transition-state theory on optB88-vdW//r2SCAN+rVV10 (no better than guessing on published processes) predicts that the initial uptake of MoOCl4 after the inhibitor 3-hexyne (100 Pa; a full layer wherever it stays) on clean Mo(110) compared with amorphous SiO₂ with an OH density of 4.1 nm⁻² (precursor pressure of 10 Pa) (remark: r2SCAN+rVV10 missed its lab check on sticking probabilities; first steps on ideal surfaces, not a film's selectivity; one patch of a glass that a learned potential made; the limits are for a further step that takes 1 s or no time; the slab has a lower form; this approach missed its lab check on selectivity; uptake on Mo(110) is rough) has a lower bound on the uptake rate on Mo(110) relative to that on SiO₂ at 400 °C, as log10 of -1.5, a lower bound on the uptake rate on Mo(110) relative to that on SiO₂ at 550 °C, as log10 of -3.6, an upper bound for the uptake rate on Mo(110) relative to that on SiO₂, as log10, at 400 °C of 1.9 and an upper bound for the uptake rate on Mo(110) relative to that on SiO₂, as log10, at 550 °C of 2.4.